Calculated properties

| Crystal | System | Functional | Remark | Quadrupole coupling C_Q of ¹⁷O [MHz] |
|---|---|---|---|---|
| amorphous InGaZnO_x (In/Ga/Zn molar ratio 1/3/6) | O atom (bonded to 1 Ga and 2 Zn; 2.78 Å from the defect) at interstitial H (charge +1; as a hydroxyl; nearest metals Zn at 2.5 Å, Zn at 2.7 Å, In at 2.7 Å, Zn at 2.7 Å and Ga at 2.8 Å) | LAK on r²SCAN geometries | such values missed their lab check; a learned potential made the glass; includes a lasting rearrangement of the glass | 5.92 |